Calculated properties

Ni₃Rh (No. 221) / hybrid DFT (HSE06) / magnetization M 1.04 Bohr magnetons per atom
GeVTe₃ (No. 148) / hybrid DFT (HSE06) / magnetization M 0.40 Bohr magnetons per atom
1T-VTe2 (P-3m1), +6.75% shear strain between [1-100] and [11-20] / rVV10 / magnetization M 0.40 Bohr magnetons per atom
MnAg₂AuS₄ (No. 121), +1% biaxial strain in the (001) plane / DFT-LDA / magnetization M 0.25 Bohr magnetons per atom
RuBr₃ (No. 12) / rVV10 / magnetization M 0.25 Bohr magnetons per atom
PrNiSi2 (Amm2) / DFT (r2SCAN) / magnetization M 0.62 Bohr magnetons per atom
TiAgCuSn (No. 216), on the lattice of TiRhCuSn / DFT-LDA (remark: doubtful) / magnetization M 0.00 Bohr magnetons per atom
TiVS₂Se₂ (No. 164) / revTPSS / magnetization M 0.14 Bohr magnetons per atom